Q: What does DFT (PBEsol) give for Au5Ag2Cu [I4/mmm]?
A: The elastic constant C44 is 46.68 GPa, the Poisson's ratio (Hill average) is 0.411, the longitudinal speed of sound in a polycrystal is 3.504 km/s, the transverse speed of sound in a polycrystal is 1.364 km/s and the elastic Debye temperature is 181.7 K.

Task: estimate the DFT (r2SCAN) result for LaAlS3 [R-3c] (remark: doubtful: the cell is unstable against strain in DFT).
Answer: shear modulus (Hill average) 24.66 GPa, Young's modulus (Hill average) 67.65 GPa, elastic constant C11 138.4 GPa, elastic constant C12 85.14 GPa, elastic constant C13 54.00 GPa and elastic constant C33 132.6 GPa

Task: estimate the r2SCAN+SOC result for a (100) slab of SrAu2Al2 [P4/nmm] (8.9 Å thick film).
Answer: density of states within about 0.2 eV of the Fermi level 0.486 states/eV per atom

Q: What does DFT (r2SCAN) give for a (110) slab of CrFeSb4 [P2/m] (8.3 Å thick film)?
A: The density of states within about 0.2 eV of the Fermi level is 0.266 states/eV per atom, the spin polarisation near the Fermi level is 7.71 % and the largest spin moment on one atom is 3.638 μB.

Q: What does DFT (r2SCAN) give for a neutral Vac_O center (next to 3 Mn) in ZnMn3O7 [R-3] (relative to the pure elements, supercell of 44 atoms) (remark: not the ground state)?
A: The formation energy is 3.82 eV.

Q: What does hybrid DFT (HSE06) give for Cu2Sn2P3Sb [C2] (remark: doubtful: it includes the strain energy of another functional's geometry)?
A: The formation energy is 0.04 eV/atom.

Task: estimate the SevenNet-l3i5 (machine-learned potential) result for Ti3Fe2Ru4Si3 [Imm2].
Answer: shear modulus (Hill average) 53.01 GPa, Young's modulus (Hill average) 148.2 GPa, highest zone-centre vibration of the computed cell 326.2 cm⁻¹, energy of mixing from TiFe2Si and TiRu2Si in the Fm-3m structure 46.49 meV/atom, Poisson's ratio (Hill average) 0.398 and longitudinal speed of sound in a polycrystal 6.298 km/s

Task: estimate the hybrid DFT (HSE06) result for Al substituting for Ga (site 1 of 2) in AgGa2Se4 [I-4] (1 in 10) (remark: doubtful: it relaxed to a cell whose proportions differ from the given one's by over 8%).
Answer: density of states within about 0.4 eV of the Fermi level 0.498 states/eV per atom

Task: estimate the HISS result for a (010) slab of Pb5CdS6 [C2/m] (6.2 Å thick film).
Answer: calculated band gap 0.31 eV

Q: What does DFT (r2SCAN) give for a neutral Li_Cd center in RbLiCdS2 [I-4m2] (calculated in a cell of 25 atoms) (remark: doubtful: the moment doesn't fit the electron count, so bands are partly filled on this k-mesh)?
A: The net spin moment of the cell is 0.707 μB and the largest spin moment on one atom is 0.071 μB.

Q: What does PET-OMat-S (machine-learned potential) give for a (110) slab of Ta2VFe [P4/mmm] (4.3 Å thick film)?
A: The surface energy is 2.32 J/m2.

Task: estimate the GW (G₀W₀@r2SCAN) result for a neutral Vac_Cl center in RbScF2Cl2 [P4/mmm] (calculated in a cell of 24 atoms).
Answer: calculated widest gap near the Fermi level 4.856 eV and calculated gap between filled and empty levels 2.413 eV

Task: estimate the vdW-DF2 result for Br substituting for Se in NbSn4S8Se2 [P-3m1] (1 in 6).
Answer: density of states within about 0.4 eV of the Fermi level 0.262 states/eV per atom

Task: estimate the DFT (LDA) result for an ultrathin sheet of 6H-plumbous iodide (2 ML).
Answer: ionization energy 6.52 eV

Q: What does DFT (PBEsol) give for Rb2CrF6 [Fm-3m]?
A: The density of states within about 0.4 eV of the Fermi level is 0.465 states/eV per atom, the spin polarisation near the Fermi level is 100 % and the largest spin moment on one atom is 1.681 μB.

Q: What does DFT (r2SCAN) give for a neutral P_Ga center (site 4 of 5) in Ga5Al2P7 [R3m] (calculated in a cell of 42 atoms)?
A: The mean outward shift of the defect site's first shell of neighbours is 0.014 Å and the largest shift of a host atom is 0.364 Å.

Task: estimate the SevenNet-l3i5 (machine-learned potential) result for ZrTiAs2 [P-3m1].
Answer: formation energy -1.03 eV/atom

Task: estimate the DFT (PBEsol) result for a slab model of the (100) surface of AgBS2 (thickness t ≈ 13 Å (ordered-cell indices), Se substitution at the outermost S sites).
Answer: electron affinity 4.21 eV

Task: estimate the PET-OMAD-S (machine-learned potential) result for an In_Au center in YNiAu [P2_1/c] (site fraction 1/8).
Answer: substitution energy 0.45 eV

Q: What does vdW-DF-C09 give for KInCl3 [R-3]?
A: The elastic constant C13 is 14.90 GPa, the elastic constant C33 is 18.41 GPa, the elastic constant C44 is 3.21 GPa and the Poisson's ratio (Hill average) is 0.416.

Task: estimate the DFT (PBEsol) result for a (110) slab of Zr4Ta2C5 [C2/m] (9.3 Å thick film).
Answer: density of states within about 0.2 eV of the Fermi level 0.517 states/eV per atom

Task: estimate the DFT (PBEsol) result for SrCa7N4H4 [R3m].
Answer: bulk modulus 57 GPa

Q: What does SevenNet-l3i5 (machine-learned potential) give for the (110) surface of Nb5Mo4 [I4/mmm] (20.4 Å film)?
A: The surface energy is 2.18 J/m2.

Q: What does hybrid DFT (HSE06) give for an O_N center (next to 3 Nb and 3 Ta) in Ta2Nb3CN4 [P-6m2] (site fraction 1/16)?
A: The density of states within about 0.4 eV of the Fermi level is 0.197 states/eV per atom.

Q: What does DFT (r2SCAN) give for a (11-20) slab of Ga3B2P3Sb2 [R3m] (7.5 Å thick film)?
A: The calculated band gap is 0.85 eV.

Task: estimate the DFT (PBEsol) result for a (110) film of La5AgZn4 (about 8 Å thick, with Au for the outermost Ag).
Answer: density of states within about 0.2 eV of the Fermi level 0.968 states/eV per atom

Q: What does r2SCAN+SOC give for a Sn_Co center in Co2C (dicobalt carbide) [Pnnm] (site fraction 1/16)?
A: The density of states within about 0.4 eV of the Fermi level is 0.779 states/eV per atom.

Experimentally, Cu3Al2 (δ) has a band gap of 0 eV (metallic, no gap).
Q: What does AM05 give for Cu3Al2 [R-3m]?
A: The calculated band gap is 0.00 eV.

Task: estimate the HSE03 result for the (100) surface of BaCaPt [P4/nmm] (7.1 Å film).
Answer: work function 2.59 eV

Task: estimate the DFT (r2SCAN) result for WRuNi2 [I-4m2].
Answer: lattice constant a 3.697 Å and lattice constant c 7.348 Å

Task: estimate the DFT (PBEsol) result for a Ga_Hg center in MnHgTe2 [R-3m] (site fraction 1/7).
Answer: lattice constant a 3.856 Å, lattice constant c 22.86 Å, mean distance from the doped site to its 6 nearest neighbours 3.168 Å and change in volume per atom -0.594 %

Task: estimate the DFT (r2SCAN) result for a neutral Vac_Pb center in UPb2TeO8 [P2_1/c] (relative to the pure elements, supercell of 24 atoms).
Answer: formation energy 5.43 eV